Calculated properties

Cu3Sn [P63/mmc], Co substituting for Sn, 1 in 6 by r²SCAN -> lattice constant a 5.413 Å, lattice constant c 4.298 Å, mean distance from the doped site to its 12 nearest neighbours 2.619 Å, change in volume per atom -2.886 %
RhCo [I41/amd], (110) surface, 6.4 Å film by HSE06 -> net moment 1.7 μB per atom
C5Ti3Zr2 [R-3m], neutral Ti-on-Zr antisite defect (Ti_Zr), pure-element reservoirs, 40-atom supercell by MACE-MPA-0 (machine-learned potential) -> defect formation energy 0.0 eV
BCuTi [Cmcm], (001) face, d_slab = 7.5 Å by HSE06 -> work function 4.0 eV
Hf2Co2In, (100) film, about 7 Å thick (on the ordered crystal's own axes), with Ni for the outermost Co by HSE06 -> computed band gap 0.0 eV
Mg3Nb6O11 [P-3m1], Pb replacing Nb (Pb_Nb), substitution level 1/12 by HSE06 (remark: doubtful: the run may have ended in a false, metastable or unconverged electronic or spin state) -> computed widest gap near the Fermi level 0.289 eV, computed gap between filled and empty levels 0.000 eV, net spin moment of the cell 0.500 μB, largest spin moment on one atom 0.075 μB
TiAuZn2 [F-43m], (110) surface, 8.8 Å film by PET-OMat-S (machine-learned potential) -> surface energy 1.1 J/m²
CrCuInS4 [Imma], Fe replacing Cu (Fe_Cu), substitution level 1/4 by HSE06 -> substitution energy -1.8 eV
Hf4Ru5Y [P4/mmm] by HSE03 -> computed band gap 0.0 eV
Nb2VPd9 [P4/mmm], neutral V-on-Nb antisite, 24-atom cell, from the pure elements by r²SCAN (remark: doubtful: the run may have ended in a false, metastable or unconverged electronic or spin state) -> defect formation energy 0.2 eV
H2O2PRb [Pnma] by AK13 -> computed widest gap near the Fermi level 7.902 eV, computed gap between filled and empty levels 7.902 eV
Co2NiSi5V [Imm2] by GGA-PBEsol -> energy of formation -0.5 eV per atom